Calculated properties

formula	space group	system	functional	remark	result
YPSe4	#2	Cl_Se center (site 1 of 4), 1-in-16 replacement	r2SCAN+D3(BJ)	-	unit cell dimension a 6.744 angstrom; cell parameter along the b axis 6.902 angstrom; lattice constant c 7.000 angstrom; average distance from the dopant atom to the nearest neighboring atom 2.687 angstrom; relative variation of the volume per atom -0.396 %
SrIr5Zn7	C2	neutral Zn vacancy (next to 4 Ir, 1 Sr and 5 Zn), 26-atom cell	r2SCAN+SOC	-	DOS near EF (about ±0.4 eV) 0.553 states/eV per atom
Ag2AlBO4(100) slab	#82	9.6 Å thick film	r2SCAN	-	E_surf 1.5 J/m2
Ni2Ag2In5Bi	P3m1	(11-20) surface, 6.8 Å film	r2SCAN	-	work function Φ 4.2 eV
Ru2RhAl3	P-3m1	-	HSE12s	-	calculated energy gap 0.0 eV
ZrNbCGe(11-20) slab	#164	8.1 Å thick film	rev-vdW-DF2	doubtful: it includes the strain energy of another functional's geometry	E_surf 2.4 J/m2
Re4Al11	#2	neutral Re_Al center (site 5 of 6), 30-atom supercell, Re-rich conditions	r2SCAN+D3(BJ)+SOC	doubtful: it includes the strain energy of another functional's geometry	ΔEf 1.4 eV
Mg6CuGa	Amm2	Li substituting for Mg (site 2 of 4), 1 in 24	PBEsol	-	DOS near EF (about ±0.4 eV) 0.335 states/eV per atom
Zr2TiIr2In3(010) slab	#38	19.3 Å thick film	r2SCAN	-	⟨dNN⟩ 2.736 angstrom; geometric slab thickness excluding atomic radii 18.03 angstrom; separation of the closest pair of atoms 2.560 angstrom
La2Ir4ZnGe3	#115	neutral N_i center, 30-site supercell	HSE06	-	DOS near EF (about ±0.4 eV) 0.386 states/eV per atom
RbCdSbBr5Cl	#1	-	PET-OMat-S (machine-learned potential)	-	B0 11 GPa
FePd2Zn	#123	-	PBEsol	without LO-TO splitting	highest Γ-point phonon frequency 249 cm⁻¹